Simulation summary

When an N atom (in C2CoNO3; bonded to O and Co) of reacted Co(CO)3(NO) (split into C2CoNO3 (on Co and Si) and CO (on Co)) on adsorbate-free CoSi2(111) cut to expose an intact Si-Co-Si sandwich layer (adsorbed at a surface density of 0.91 × 10¹⁴ per cm²) is calculated with RPBE ΔSCF on r2SCAN+rVV10 geometries (remark: not checked against measurements; other products may be lower), the ΔBE(N 1s) vs. N bonded to O and Co in Co(CO)3(NO)(g), bare-surface work function added is -2.87 eV.

When the elementary step SiH4* + Br* → SiH3* + HBr* on C49-phase TiSi2(021) with Si termination (axis order a < c < b) is calculated with r2SCAN+rVV10//rev-vdW-DF2 (remark: the same calculation in rev-vdW-DF2 missed its lab check; DFT didn't follow the whole path), the activation energy relative to the separately adsorbed reactants is 0.90 eV.

We ran rev-vdW-DF2//r2SCAN+rVV10 on the reaction Cu(CO)* + 2 Cl* → Cu vacancy + CuCl2(CO)(g) at a top Cu atom (originally bonded to 4 Cl) on CuCl2 (001) (lateral cell area of 1.67 nm²) (remark: not checked against measurements; a lower magnetic state may exist; an electron also moves, which the equation doesn't show; its electronic state is in doubt) and found that its E_des(etch product) is 2.18 eV.

When the etch step F2(g) → F (on a further Si) + F (on the site's neighbour Si), with the surface's As-Si and Si-Si parted (the first reaction of F2 near the Si-Si back bond of (*Si)2(*SiF)SiF; doped with As; As in place of a subsurface Si, two bonds from the site) on (2×1) Si(100) with one fluorine atom chemisorbed on each atom of the surface dimers (periodic slab with a lateral area of 1.18 nm²) is calculated with HSE06-D3(BJ)//r2SCAN+rVV10 (remark: for very heavy doping, and the dopant's effect is uncertain by about 0.1 eV; its k-points omit Γ, so the gap may be too wide), the calculated E_g of the thin slab with adsorbed products, surface states included is 1.49 eV.

We ran r2SCAN+rVV10 on a free-standing (001) film of 12 cation layers cut from polar orthorhombic (Pca21) ZrO2 (polar axis c, with 2 H2O taken up on each face and 1 × (H⁺ taken off on the positive face and H⁺ added on the negative face) per 27 Å² cell) (remark: not checked against measurements; sensitive to the arrangement of H; the k-mesh can miss a band edge) and found that its ionisation energy of the positively polarised face is 6.05 eV, its ionization energy of the negative polar surface is 5.11 eV, its E_vac − E_CBM at the positive polar face is 2.14 eV, its χ (P⁻ surface) is 1.20 eV and its calculated band gap (counting any surface states) is 3.91 eV.

When Mo(CO)6 adsorbed on a full inhibitor layer of benzotriazole (bound by benzotriazole + OH* → C6H4N3* + H2O; 2.1 per nm²) on amorphous SiO2 surface with an OH density of 4.1 nm⁻² (lateral cell area 1.45 nm², under 10 Pa of gas) is calculated with transition-state theory on HSE06-D3(BJ)//r2SCAN+rVV10 (remark: not checked against measurements; one patch of a glass that a learned potential made; the slab has a lower form; with estimated vibrations), the lg θ_eq for molecular adsorption at 250 °C, with no reactions considered is -5.9.

We ran r2SCAN on an In atom (bonded to 5 O; 3.74 Å from the defect) at an O vacancy holding one H (charge -1; as H on metal; the missing O was bonded to 2 In, 1 Ga and 1 Zn; nearest metals Zn at 1.8 Å, Ga at 1.9 Å, In at 2.0 Å, In at 2.6 Å and In at 3.8 Å) in InGaZnO4 (amorphous, low density, 5.24 g/cm³) (remark: such values missed their lab check, which had only other elements; a learned potential made the glass; it may ionize in a larger cell; metals trap two of the electrons, and in HSE06 such forms are almost never as stable as charge +1) and found that its ¹¹⁵In NMR quadrupolar coupling parameter C_Q is 205 MHz and its electric-field-gradient (EFG) asymmetry η is 0.86.

When w-CuI with a 180° domain wall on (21-30) (IDB*-type boundary kinked every 2½ cells, advancing by displacement of its kinks, biaxially strained by -3% in the plane normal to the polar axis) is calculated with r2SCAN+rVV10, the l_av(Cu), domain interior is 2.562 angstrom and the mean bond length of Cu at the wall is 2.596 angstrom.

When the reaction C4H7O2* + H* → C3H8 + CO2* at a full inhibitor layer of butanoic acid (bound by nPrCOOH + OH* → C4H7O2* + H2O; 4.5 per nm²) on amorphous Al2O3 surface with an OH density of 7.2 nm⁻² (lateral cell area: 1.11 nm²) is calculated with r2SCAN+rVV10 (remark: this method missed its lab check on layers' densities and losses; a product that is written as adsorbed lies loose; one patch of a glass that a learned potential made; other bonds change too; the slab has a lower form), the ΔE_rxn (adsorbed products) is 0.59 eV, the reaction energy after desorption of the gaseous product is 0.84 eV and the energy cost of desorbing the volatile by-product is 0.25 eV.

When the Vac_N–Vac_B complex in zinc-blende boron nitride (charge +1, spin 1/2, about Cs symmetry, nucleus: N with 4 B at 1.56 to 1.59 Å, 2.45 Å from the atom with the most spin) is calculated with PBEsol on HSE06 geometries, the isotropic ¹⁴N hfcc is 5.56 MHz, the axial part b of the ¹⁴N hyperfine interaction (A∥ = a_iso + 2b) is 2.10 MHz, the e²Qq/h (¹⁴N) is 0.09 MHz and the Voronoi spin population of the atom is 0.034 electrons.

When oxygen vacancy with incorporated nitrogen near the interface between amorphous SiO2 and the amorphous InGaZnO4 beneath it (within non-crystalline InGaZnO4, 1.3 Å from interface no. 1) is calculated with r2SCAN (remark: one site in one model; a metastable level in HSE06; the glass itself may hold the carrier; includes a wider rearrangement of the stack; the same calculation in HSE06 missed its lab check), the +2/+1 CTL referenced to the VBM of amorphous InGaZnO4 is 1.01 eV.

When the aqueous oxidation of the Si-H bond of Si(OSiH3)3-H (a cluster model of silicon's native oxide) by ClO⁻ (stepwise oxidation mechanism, 3 additional explicit waters, etchant concentration 1 mol/L) is calculated with ωB97M-V/SMD//B3LYP-D4 (remark: this method missed its lab check), the gas-phase electronic component of the free-energy barrier at 25 °C is -55.0 kJ mol⁻¹, the continuum solvation term of the activation Gibbs energy ΔG‡ at 25 °C is 50.6 kJ mol⁻¹, the zero-point component ΔE_ZPE of the Gibbs activation energy at 25 °C is 9.2 kJ mol⁻¹, the thermal contribution to the activation enthalpy (excluding zero-point energy) at 25 °C is -3.9 kJ mol⁻¹ and the entropy term (-TΔS) of the free energy barrier at 25 °C is 69.9 kJ mol⁻¹.